La2Ir2GeSi (P4mm) by DFT (PBEsol) => elastic constant C44 29.97 GPa, polycrystalline Poisson's ratio ν (Hill average) 0.253, polycrystalline longitudinal sound velocity 3.704 km/s, isotropic aggregate V_S 2.131 km/s, Debye temperature from elastic wave velocities 255.6 K
WNi2Cu (P4/mmm) by MACE-MPA-0 (machine-learned potential) => elastic constant C44 123.2 GPa, polycrystalline Poisson's ratio ν (Hill average) 0.327, polycrystalline longitudinal sound velocity 4.861 km/s, isotropic aggregate V_S 2.466 km/s, Debye temperature from elastic wave velocities 353.9 K
IrRhCuSi (F-43m) by HSE06 hybrid DFT => elastic constant C44 98.18 GPa, polycrystalline Poisson's ratio ν (Hill average) 0.338, polycrystalline longitudinal sound velocity 5.583 km/s, isotropic aggregate V_S 2.764 km/s, Debye temperature from elastic wave velocities 398.0 K
V5TaIr2 (P-4m2) by SevenNet-l3i5 (machine-learned potential) => elastic constant C44 37.34 GPa, polycrystalline Poisson's ratio ν (Hill average) 0.408, polycrystalline longitudinal sound velocity 5.045 km/s, isotropic aggregate V_S 1.991 km/s, Debye temperature from elastic wave velocities 276.2 K
lead calcium sulfide PbCaS2 (R-3m) by PET-OMat-S (machine-learned potential) => elastic constant C44 42.28 GPa, polycrystalline Poisson's ratio ν (Hill average) 0.253, polycrystalline longitudinal sound velocity 4.331 km/s, isotropic aggregate V_S 2.490 km/s, Debye temperature from elastic wave velocities 280.2 K
MgCd4SeS4 (I-4) by PET-OMAD-S+D3(BJ) (machine-learned potential) => elastic constant C44 23.18 GPa, frequency of the highest optical mode at Γ in the computed cell 354.8 1/cm, mixing enthalpy with respect to I-4 MgCd4S5 and I-4 MgCd4Se5 -3.812 meV atom⁻¹, polycrystalline Poisson's ratio ν (Hill average) 0.386, polycrystalline longitudinal sound velocity 4.178 km/s, isotropic aggregate V_S 1.799 km/s
WMoRu6 (P-6m2) by PET-MAD-S 1.6 (machine-learned potential) => elastic constant C44 114.3 GPa, polycrystalline Poisson's ratio ν (Hill average) 0.299, polycrystalline longitudinal sound velocity 5.619 km/s, isotropic aggregate V_S 3.010 km/s, Debye temperature from elastic wave velocities 415.4 K
Zn2CoSn (P63/mmc) by MACE-MPA-0 (machine-learned potential) => elastic constant C44 31.31 GPa, polycrystalline Poisson's ratio ν (Hill average) 0.354, polycrystalline longitudinal sound velocity 4.351 km/s, isotropic aggregate V_S 2.066 km/s, Debye temperature from elastic wave velocities 276.5 K
BaCa3Ge8 (R32) by PET-MAD-S 1.6 (machine-learned potential) => elastic constant C44 7.21 GPa, polycrystalline Poisson's ratio ν (Hill average) 0.405, polycrystalline longitudinal sound velocity 3.746 km/s, isotropic aggregate V_S 1.499 km/s, Debye temperature from elastic wave velocities 173.3 K
CsKMgSe2 (I-4m2) by PET-OMAD-S (machine-learned potential) => elastic constant C44 1.34 GPa, polycrystalline Poisson's ratio ν (Hill average) 0.369, polycrystalline longitudinal sound velocity 2.430 km/s, isotropic aggregate V_S 1.107 km/s, Debye temperature from elastic wave velocities 114.9 K
intermetallic CoCuIn3 (P3m1) by SevenNet-0 (machine-learned potential) => elastic constant C44 20.68 GPa, polycrystalline Poisson's ratio ν (Hill average) 0.401, polycrystalline longitudinal sound velocity 3.779 km/s, isotropic aggregate V_S 1.538 km/s, Debye temperature from elastic wave velocities 195.6 K
scandium rhodium platinum boride ScRh2PtB (P4/mmm) by PET-OMat-S (machine-learned potential) => elastic constant C44 49.39 GPa, polycrystalline Poisson's ratio ν (Hill average) 0.324, polycrystalline longitudinal sound velocity 5.310 km/s, isotropic aggregate V_S 2.707 km/s, Debye temperature from elastic wave velocities 371.8 K
intermetallic AgYScAl (F-43m) by DFT-LDA => elastic constant C44 46.40 GPa, polycrystalline Poisson's ratio ν (Hill average) 0.345, polycrystalline longitudinal sound velocity 4.780 km/s, isotropic aggregate V_S 2.323 km/s, Debye temperature from elastic wave velocities 282.9 K
CdHgZn2Se4 (R3m) by PET-MAD-S 1.6+D3(BJ) (machine-learned potential) => elastic constant C44 16.77 GPa, polycrystalline Poisson's ratio ν (Hill average) 0.341, polycrystalline longitudinal sound velocity 3.619 km/s, isotropic aggregate V_S 1.778 km/s, Debye temperature from elastic wave velocities 202.0 K
intermetallic Au3Cu2In (P-6m2) by DFT (PBEsol) => elastic constant C44 40.92 GPa, directionally averaged bare plasma frequency 6.940 eV, basal-plane Drude plasma energy ħω_p 7.074 eV, bare c-axis plasma frequency ω_p,c 6.665 eV, ρ × λ (directional average) 10.51 10⁻¹⁶ Ω m², product of resistivity and electron mean free path in the ab plane 9.633 10⁻¹⁶ Ω m²
sodium indium silicide NaInSi (P4/nmm) by PET-OMAD-S (machine-learned potential) => elastic constant C44 13.24 GPa, polycrystalline Poisson's ratio ν (Hill average) 0.316, polycrystalline longitudinal sound velocity 3.658 km/s, isotropic aggregate V_S 1.899 km/s, Debye temperature from elastic wave velocities 218.2 K
zirconium tin telluride ZrSnTe4 (I-4) by DFT (PBEsol) => elastic constant C44 6.64 GPa, polycrystalline Poisson's ratio ν (Hill average) 0.366, polycrystalline longitudinal sound velocity 1.911 km/s, isotropic aggregate V_S 0.878 km/s, Debye temperature from elastic wave velocities 89.21 K
BaAsSi (P-6m2) by PET-OMat-S (machine-learned potential) => elastic constant C44 29.95 GPa, polycrystalline Poisson's ratio ν (Hill average) 0.345
intermetallic PdMgSn (F-43m) by HSE03 => elastic constant C44 28.26 GPa, polycrystalline Poisson's ratio ν (Hill average) 0.347, polycrystalline longitudinal sound velocity 4.277 km/s, isotropic aggregate V_S 2.072 km/s, Debye temperature from elastic wave velocities 251.6 K
HfPt6Si4 (P-6m2) by PET-OMat-S (machine-learned potential) => elastic constant C44 42.11 GPa, polycrystalline Poisson's ratio ν (Hill average) 0.392, polycrystalline longitudinal sound velocity 4.169 km/s, isotropic aggregate V_S 1.758 km/s, Debye temperature from elastic wave velocities 237.0 K
VNb3C2N2 (P3m1) by SevenNet-0 (machine-learned potential) => elastic constant C44 72.43 GPa, polycrystalline Poisson's ratio ν (Hill average) 0.331, polycrystalline longitudinal sound velocity 7.654 km/s, isotropic aggregate V_S 3.844 km/s, Debye temperature from elastic wave velocities 578.0 K
CdZn2SeTe2 (P3m1) by Stillinger-Weber (force field) => elastic constant C44 23.82 GPa, polycrystalline Poisson's ratio ν (Hill average) 0.314, polycrystalline longitudinal sound velocity 3.903 km/s, isotropic aggregate V_S 2.033 km/s, Debye temperature from elastic wave velocities 222.9 K
BaSnSb2O8 (P-3m1) by DFT (PBEsol) => elastic constant C44 10.98 GPa, polycrystalline Poisson's ratio ν (Hill average) 0.352, polycrystalline longitudinal sound velocity 4.210 km/s, isotropic aggregate V_S 2.010 km/s, Debye temperature from elastic wave velocities 257.8 K
CsRbSr2Bi2 (P4mm) by PET-MAD-S 1.6 (machine-learned potential) => elastic constant C44 5.18 GPa, polycrystalline Poisson's ratio ν (Hill average) 0.240, polycrystalline longitudinal sound velocity 2.323 km/s, isotropic aggregate V_S 1.358 km/s, Debye temperature from elastic wave velocities 122.4 K